Relaxed structures from a DFT study of these cases:
- (cyclopentadienyl)tris(dimethylamido)hafnium adsorbed on a full inhibitor layer of benzenethiol (bound by PhSH → C6H5S* + ½ H2; 2.0 per nm²) on bare W(110)
- the reaction HfCp(NMe2)3 → C11H22HfN3* + H* (by C-H scission; HfCp(NMe2)3 = (cyclopentadienyl)tris(dimethylamido)hafnium) at a full inhibitor layer of benzenethiol (bound by PhSH → C6H5S* + ½ H2; 2.0 per nm²) on bare W(110)
- the reaction HfCp(NMe2)3 → Hf(C5H5)(NMe2)2* + NMe2* (HfCp(NMe2)3 = (cyclopentadienyl)tris(dimethylamido)hafnium) at a full inhibitor layer of benzenethiol (bound by PhSH → C6H5S* + ½ H2; 2.0 per nm²) on bare W(110)
- the reaction [C6H5S]* + HfCp(NMe2)3 → NMe2* + [C6H5S]Hf(C5H5)(NMe2)2* (HfCp(NMe2)3 = (cyclopentadienyl)tris(dimethylamido)hafnium) at a full inhibitor layer of benzenethiol (bound by PhSH → C6H5S* + ½ H2; 2.0 per nm²) on bare W(110)
- (cyclopentadienyl)tris(dimethylamido)hafnium adsorbed on a full inhibitor layer of benzenethiol (bound by PhSH → C6H5S* + ½ H2; 2.0 per nm²), less one molecule per cell, on bare W(110)
- the reaction HfCp(NMe2)3 → C11H22HfN3* + H* (by C-H scission; HfCp(NMe2)3 = (cyclopentadienyl)tris(dimethylamido)hafnium) at a full inhibitor layer of benzenethiol (bound by PhSH → C6H5S* + ½ H2; 2.0 per nm²), less one molecule per cell, on bare W(110)

They can include metastable forms and reference structures, such as a clean host or a free molecule. Learned potentials proposed many of the starting structures, and made any amorphous part.

A slab (C23H33HfN3S2W84), relaxed in r2SCAN+rVV10 with the first 42 atoms held:
146
Lattice="12.9382 0 0 -5.9863 11.47 0 0 0 27.5" pbc="T T F"
W 3.862 0.273 6
W 11.586 0.819 6
W 6.373 1.365 6
W 1.159 1.912 6
W 8.883 2.458 6
W 3.669 3.004 6
W -1.545 3.55 6
W 6.179 4.096 6
W 0.965 4.643 6
W 8.69 5.189 6
W 3.476 5.735 6
W -1.738 6.281 6
W 5.986 6.827 6
W 0.772 7.374 6
W 8.497 7.92 6
W 3.283 8.466 6
W -1.931 9.012 6
W 5.793 9.558 6
W 0.579 10.104 6
W -4.635 10.651 6
W 3.09 11.197 6
W 0 0 8.235
W 7.724 0.546 8.235
W 2.51 1.092 8.235
W 10.235 1.639 8.235
W 5.021 2.185 8.235
W -0.193 2.731 8.235
W 7.531 3.277 8.235
W 2.317 3.823 8.235
W 10.042 4.37 8.235
W 4.828 4.916 8.235
W -0.386 5.462 8.235
W 7.338 6.008 8.235
W 2.124 6.554 8.235
W -3.09 7.101 8.235
W 4.635 7.647 8.235
W -0.579 8.193 8.235
W 7.145 8.739 8.235
W 1.931 9.285 8.235
W -3.283 9.832 8.235
W 4.441 10.378 8.235
W -0.772 10.924 8.235
W -1.55 3.542 10.444
W 3.859 0.251 10.474
W 11.577 0.806 10.482
W 6.359 1.355 10.463
W 1.164 1.919 10.484
W 8.876 2.442 10.481
W 3.677 3.002 10.475
W 6.192 4.088 10.457
W 0.954 4.658 10.484
W 8.694 5.198 10.483
W 3.471 5.726 10.454
W -1.72 6.279 10.484
W 5.968 6.814 10.472
W 0.783 7.391 10.464
W 8.492 7.927 10.475
W 3.28 8.458 10.499
W -1.937 9.004 10.453
W 5.793 9.54 10.462
W 0.576 10.101 10.503
W -4.646 10.658 10.459
W 3.078 11.174 10.475
W 10.253 1.685 12.619
W 5.008 2.169 12.612
W 7.511 3.256 12.596
W -0.393 5.452 12.591
W 4.679 7.625 12.612
W 7.14 8.722 12.612
W -0.813 10.949 12.616
W 6.936 11.445 12.6
W 2.477 1.063 12.666
W -0.241 2.699 12.684
W 2.306 3.827 12.693
W 10.032 4.315 12.681
W 4.858 4.899 12.721
W 7.325 5.965 12.666
W 2.121 6.562 12.725
W -3.08 7.093 12.693
W -0.575 8.192 12.721
W -3.31 9.853 12.724
W 4.458 10.346 12.749
W 7.699 0.548 12.769
W 1.931 9.279 12.755
C 9.517 0.575 14.532
S 1.459 2.372 14.525
S 8.952 5.669 14.525
C 3.919 6.314 14.602
C -1.618 9.671 14.616
H 10.06 1.503 14.811
C 3.874 3.848 14.759
C 2.427 3.897 14.848
C 1.744 5.168 14.808
C -3.084 7.232 14.849
C -1.642 7.209 14.798
C -3.79 8.496 14.766
C 3.095 9.734 14.777
C 1.785 10.481 14.79
C 4.211 10.734 14.841
C 8.05 0.482 14.876
C 4.642 5.065 14.886
C 2.471 6.413 14.883
H 4.507 7.208 14.882
C -0.869 8.424 14.879
C -3.06 9.736 14.894
H -1.091 10.6 14.906
H 4.345 2.903 15.055
H 0.702 5.15 15.127
H -1.177 6.274 15.112
H 8.093 8.483 15.064
H 3.192 8.788 15.29
H 0.917 10.078 15.293
H 7.483 1.166 15.504
H 5.555 5.078 15.468
H -0.01 8.43 15.541
H -3.472 10.558 15.464
H 5.076 10.66 15.498
H 2.095 7.182 15.552
H 5.235 8.822 16.381
H 8.774 2.73 16.47
H 10.483 3.16 16.522
Hf 3.028 11.187 16.95
C 9.661 2.722 17.11
C 4.937 8.647 17.417
H 4.538 7.623 17.48
H -0.506 10.12 17.505
N 9.984 1.383 17.573
H 0.973 9.165 17.741
H 5.626 1.147 17.865
H -0.9 1.79 17.875
N 3.971 9.625 17.877
N 1.25 11.24 17.944
H 9.463 3.397 17.955
H 5.85 8.672 18.03
C 0.43 10.054 18.083
H 7.194 1.828 18.347
C 6.551 0.949 18.43
C 11.163 1.404 18.42
H 11.398 0.4 18.775
H 0.152 9.88 19.133
H 11.011 2.053 19.294
C 3.65 9.371 19.276
H 3.235 8.362 19.416
H 6.267 0.843 19.487
H 2.918 10.093 19.645
H 4.548 9.444 19.906

A slab (C23H33HfN3S2W84), relaxed in r2SCAN+rVV10 with the first 42 atoms held:
146
Lattice="12.9382 0 0 -5.9863 11.47 0 0 0 27.5" pbc="T T F"
W 3.862 0.273 6
W 11.586 0.819 6
W 6.373 1.365 6
W 1.159 1.912 6
W 8.883 2.458 6
W 3.669 3.004 6
W -1.545 3.55 6
W 6.179 4.096 6
W 0.965 4.643 6
W 8.69 5.189 6
W 3.476 5.735 6
W -1.738 6.281 6
W 5.986 6.827 6
W 0.772 7.374 6
W 8.497 7.92 6
W 3.283 8.466 6
W -1.931 9.012 6
W 5.793 9.558 6
W 0.579 10.104 6
W -4.635 10.651 6
W 3.09 11.197 6
W 0 0 8.235
W 7.724 0.546 8.235
W 2.51 1.092 8.235
W 10.235 1.639 8.235
W 5.021 2.185 8.235
W -0.193 2.731 8.235
W 7.531 3.277 8.235
W 2.317 3.823 8.235
W 10.042 4.37 8.235
W 4.828 4.916 8.235
W -0.386 5.462 8.235
W 7.338 6.008 8.235
W 2.124 6.554 8.235
W -3.09 7.101 8.235
W 4.635 7.647 8.235
W -0.579 8.193 8.235
W 7.145 8.739 8.235
W 1.931 9.285 8.235
W -3.283 9.832 8.235
W 4.441 10.378 8.235
W -0.772 10.924 8.235
W -1.55 3.542 10.444
W 3.859 0.251 10.473
W 11.576 0.806 10.481
W 6.358 1.355 10.463
W 1.164 1.919 10.483
W 8.876 2.441 10.481
W 3.676 3.002 10.475
W 6.192 4.088 10.457
W 0.955 4.658 10.484
W 8.694 5.197 10.482
W 3.471 5.726 10.453
W -1.72 6.279 10.483
W 5.968 6.814 10.473
W 0.783 7.391 10.464
W 8.492 7.926 10.474
W 3.28 8.458 10.499
W -1.937 9.005 10.452
W 5.792 9.54 10.461
W 0.576 10.101 10.502
W -4.648 10.659 10.459
W 3.078 11.174 10.475
W 10.252 1.683 12.62
W 5.006 2.169 12.613
W 7.511 3.255 12.595
W -0.392 5.455 12.59
W 4.678 7.624 12.613
W 7.14 8.721 12.611
W -0.814 10.95 12.614
W 6.937 11.444 12.598
W 2.476 1.062 12.667
W -0.241 2.7 12.682
W 2.304 3.829 12.693
W 10.032 4.315 12.68
W 4.858 4.9 12.72
W 7.326 5.966 12.665
W 2.122 6.562 12.724
W -3.08 7.092 12.693
W -0.574 8.194 12.722
W -3.31 9.851 12.722
W 4.459 10.347 12.748
W 7.698 0.548 12.766
W 1.931 9.281 12.755
C 9.526 0.575 14.536
S 1.46 2.372 14.524
S 8.953 5.668 14.523
C 3.929 6.31 14.605
C -1.617 9.67 14.618
H 10.07 1.501 14.819
C 3.879 3.844 14.757
C 2.432 3.893 14.847
C 1.751 5.166 14.808
C -3.082 7.23 14.847
C -1.639 7.208 14.8
C -3.788 8.494 14.762
C 3.1 9.734 14.776
C 1.79 10.482 14.786
C 4.216 10.734 14.842
C 8.058 0.483 14.873
C 4.648 5.059 14.886
C 2.48 6.41 14.883
H 4.516 7.203 14.888
C -0.868 8.424 14.881
C -3.06 9.734 14.892
H -1.09 10.6 14.907
H 4.35 2.898 15.053
H 0.71 5.151 15.128
H -1.175 6.273 15.114
H 8.094 8.48 15.058
H 3.196 8.786 15.285
H 0.922 10.083 15.291
H 7.491 1.167 15.5
H 5.566 5.067 15.46
H -0.005 8.429 15.537
H -3.477 10.553 15.462
H 5.084 10.655 15.492
H 2.104 7.181 15.55
H 5.267 8.838 16.359
H 8.743 2.716 16.539
H 10.452 3.157 16.528
Hf 3.039 11.18 16.952
C 9.656 2.708 17.143
C 4.982 8.662 17.399
H 4.605 7.629 17.468
H -0.498 10.115 17.539
N 10.004 1.367 17.581
H 0.987 9.154 17.686
H -0.873 1.789 17.803
N 3.998 9.619 17.865
H 5.644 1.123 18.019
H 9.486 3.374 18.001
H 5.9 8.709 18.003
N 1.271 11.22 17.964
C 0.457 10.028 18.081
C 11.218 1.387 18.378
C 6.595 0.905 18.53
H 7.231 1.789 18.455
H 11.476 0.381 18.708
H 0.215 9.81 19.133
H 11.096 2.022 19.267
C 3.684 9.349 19.263
H 3.29 8.33 19.396
H 6.36 0.752 19.594
H 2.941 10.053 19.639
H 4.582 9.434 19.891

A slab (C23H33HfN3S2W84), relaxed in r2SCAN+rVV10 with the first 42 atoms held:
146
Lattice="12.9382 0 0 -5.9863 11.47 0 0 0 27.5" pbc="T T F"
W 3.862 0.273 6
W 11.586 0.819 6
W 6.373 1.365 6
W 1.159 1.912 6
W 8.883 2.458 6
W 3.669 3.004 6
W -1.545 3.55 6
W 6.179 4.096 6
W 0.965 4.643 6
W 8.69 5.189 6
W 3.476 5.735 6
W -1.738 6.281 6
W 5.986 6.827 6
W 0.772 7.374 6
W 8.497 7.92 6
W 3.283 8.466 6
W -1.931 9.012 6
W 5.793 9.558 6
W 0.579 10.104 6
W -4.635 10.651 6
W 3.09 11.197 6
W 0 0 8.235
W 7.724 0.546 8.235
W 2.51 1.092 8.235
W 10.235 1.639 8.235
W 5.021 2.185 8.235
W -0.193 2.731 8.235
W 7.531 3.277 8.235
W 2.317 3.823 8.235
W 10.042 4.37 8.235
W 4.828 4.916 8.235
W -0.386 5.462 8.235
W 7.338 6.008 8.235
W 2.124 6.554 8.235
W -3.09 7.101 8.235
W 4.635 7.647 8.235
W -0.579 8.193 8.235
W 7.145 8.739 8.235
W 1.931 9.285 8.235
W -3.283 9.832 8.235
W 4.441 10.378 8.235
W -0.772 10.924 8.235
W 3.857 0.253 10.472
W 11.573 0.808 10.497
W 6.356 1.358 10.459
W 1.163 1.92 10.487
W 8.879 2.44 10.486
W 3.678 3.003 10.472
W -1.548 3.538 10.455
W 6.191 4.088 10.456
W 0.955 4.656 10.483
W 8.695 5.192 10.481
W 3.471 5.727 10.451
W -1.72 6.279 10.48
W 5.968 6.811 10.466
W 0.78 7.39 10.462
W 8.492 7.925 10.47
W 3.275 8.459 10.496
W -1.938 9.008 10.451
W 5.794 9.538 10.457
W 0.572 10.101 10.497
W -4.648 10.66 10.456
W 3.085 11.188 10.479
W 5.018 2.169 12.609
W 7.525 3.243 12.593
W -0.398 5.454 12.59
W 4.671 7.625 12.61
W 7.131 8.714 12.605
W -0.814 10.95 12.613
W 6.945 11.409 12.603
W 2.484 1.076 12.664
W 10.253 1.709 12.732
W -0.222 2.717 12.715
W 2.306 3.835 12.686
W 10.031 4.326 12.686
W 4.862 4.896 12.713
W 7.324 5.964 12.659
W 2.12 6.557 12.72
W -3.079 7.102 12.685
W -0.577 8.197 12.717
W -3.317 9.857 12.716
W 4.432 10.32 12.743
W 7.714 0.527 12.752
W 1.914 9.277 12.754
H 11.916 1.354 13.737
C 9.524 0.547 14.399
S 8.948 5.681 14.504
S 1.519 2.405 14.551
C 3.92 6.355 14.602
C -1.625 9.681 14.602
C 8.077 0.512 14.844
C 2.468 3.921 14.846
C 3.916 3.888 14.777
C 1.766 5.18 14.822
C -3.085 7.24 14.841
C -1.64 7.221 14.79
C -3.793 8.503 14.762
C 2.969 9.756 14.813
C 1.736 10.562 14.835
C 4.133 10.661 14.798
C 4.66 5.116 14.886
C 2.473 6.43 14.886
H 4.489 7.265 14.878
C -0.872 8.44 14.876
C -3.067 9.743 14.883
H -1.103 10.613 14.889
H 4.398 2.954 15.087
H 0.725 5.147 15.141
H -1.171 6.288 15.103
H 8.09 8.487 15.06
H 7.566 1.276 15.423
H 5.586 5.146 15.445
H 3.022 8.832 15.376
H 0.857 10.208 15.354
H 6.922 11.126 15.43
H 2.076 7.209 15.526
H -0.008 8.458 15.532
H 4.947 10.525 15.51
H -3.476 10.564 15.455
H 1.127 0.444 16.507
Hf 10.12 1.22 16.477
C -5.841 11.424 16.473
H -1.248 3.73 16.644
H -2.429 5.045 16.611
N 12.052 0.838 16.958
N 9.702 3.137 17.011
H 8.167 4.586 16.999
C 10.776 4.108 17.114
H 7.17 10.503 17.076
H 7.646 2.95 17.417
C 8.461 3.669 17.53
H 7.2 0.839 17.592
N 9.13 0.008 17.783
H 1.244 10.557 17.819
C 7.721 0.031 18.107
H 3.345 9.396 18.082
C -0.509 1.405 18.245
H 0.376 2.051 18.155
H -1.933 4.352 18.164
H 4.852 10.325 18.207
C 3.783 10.347 18.426
H 8.538 3.918 18.599
H 11.617 2.008 18.666
H -0.278 0.616 18.975
H 7.558 0.167 19.186
H 3.66 10.381 19.519

A slab (C23H33HfN3S2W84), relaxed in r2SCAN+rVV10 with the first 42 atoms held:
146
Lattice="12.9382 0 0 -5.9863 11.47 0 0 0 27.5" pbc="T T F"
W 3.862 0.273 6
W 11.586 0.819 6
W 6.373 1.365 6
W 1.159 1.912 6
W 8.883 2.458 6
W 3.669 3.004 6
W -1.545 3.55 6
W 6.179 4.096 6
W 0.965 4.643 6
W 8.69 5.189 6
W 3.476 5.735 6
W -1.738 6.281 6
W 5.986 6.827 6
W 0.772 7.374 6
W 8.497 7.92 6
W 3.283 8.466 6
W -1.931 9.012 6
W 5.793 9.558 6
W 0.579 10.104 6
W -4.635 10.651 6
W 3.09 11.197 6
W 0 0 8.235
W 7.724 0.546 8.235
W 2.51 1.092 8.235
W 10.235 1.639 8.235
W 5.021 2.185 8.235
W -0.193 2.731 8.235
W 7.531 3.277 8.235
W 2.317 3.823 8.235
W 10.042 4.37 8.235
W 4.828 4.916 8.235
W -0.386 5.462 8.235
W 7.338 6.008 8.235
W 2.124 6.554 8.235
W -3.09 7.101 8.235
W 4.635 7.647 8.235
W -0.579 8.193 8.235
W 7.145 8.739 8.235
W 1.931 9.285 8.235
W -3.283 9.832 8.235
W 4.441 10.378 8.235
W -0.772 10.924 8.235
W 3.474 5.728 10.45
W 3.856 0.25 10.466
W 11.572 0.808 10.492
W 6.352 1.357 10.456
W 1.159 1.918 10.484
W 8.877 2.44 10.494
W 3.674 3.003 10.469
W -1.552 3.54 10.456
W 6.194 4.087 10.456
W 0.956 4.659 10.482
W 8.695 5.194 10.485
W -1.72 6.281 10.483
W 5.97 6.813 10.469
W 0.782 7.389 10.461
W 8.494 7.925 10.471
W 3.282 8.457 10.497
W -1.936 9.005 10.451
W 5.795 9.538 10.457
W 0.576 10.098 10.498
W -4.65 10.659 10.457
W 3.085 11.186 10.475
W 5.003 2.164 12.602
W 7.511 3.242 12.6
W -0.38 5.472 12.588
W 4.675 7.627 12.61
W 7.135 8.72 12.606
W -0.81 10.946 12.61
W 6.922 11.443 12.6
W 7.684 0.524 12.746
W 2.475 1.063 12.655
W 10.252 1.696 12.711
W -0.226 2.686 12.707
W 2.321 3.832 12.684
W 10.014 4.324 12.713
W 4.865 4.899 12.712
W 7.332 5.966 12.659
W 2.123 6.557 12.724
W -3.082 7.108 12.688
W -0.577 8.19 12.727
W -3.315 9.857 12.714
W 4.438 10.35 12.748
W 1.931 9.267 12.754
H -1.183 4.148 13.719
C 9.55 0.548 14.39
S 1.497 2.366 14.522
S 8.943 5.709 14.539
C 3.929 6.325 14.602
C -1.606 9.687 14.61
C 3.897 3.853 14.748
C 8.081 0.421 14.806
C 2.449 3.896 14.839
C 1.765 5.168 14.819
C -1.644 7.232 14.834
C -3.085 7.258 14.843
C -3.788 8.526 14.755
C 3.146 9.733 14.822
C 1.849 10.44 14.807
C 4.229 10.721 14.822
C 4.655 5.076 14.875
C 2.484 6.413 14.888
H 4.512 7.221 14.887
C -0.869 8.441 14.894
C -3.051 9.761 14.881
H -1.069 10.613 14.894
H 4.374 2.914 15.053
H 0.726 5.158 15.138
H 8.096 8.517 15.06
H -1.18 6.303 15.158
H 7.209 3.155 15.404
H 5.57 5.095 15.449
H 3.252 8.798 15.353
H 1.009 10.044 15.362
H 5.116 10.654 15.448
H 7.567 1.079 15.505
H 2.099 7.196 15.531
H 0.007 8.453 15.532
H -3.461 10.584 15.452
Hf 9.867 1.438 16.444
C 7.363 3.437 16.454
H 0.099 3.583 16.547
H 7.32 4.533 16.501
H -1.624 3.992 16.594
H 0.828 1.332 17.021
N 11.754 1.969 16.989
N 8.623 2.952 16.956
H 6.507 3.053 17.036
C -0.848 3.379 17.064
H 12.582 0.085 17.427
C -0.126 1.147 17.534
H 4.957 10.191 17.623
H 3.405 9.357 17.766
N 3.281 11.466 17.754
H 1.347 10.644 17.979
H 7.426 0.938 18.144
H -0.731 3.716 18.106
C 3.974 10.243 18.093
H 9.06 4.621 18.188
C 8.922 3.532 18.257
C 7.95 0.005 18.359
H 0.033 1.346 18.606
H 9.838 3.105 18.678
H 8.112 3.34 18.975
H 4.122 10.153 19.178
H 2.021 11.36 19.451
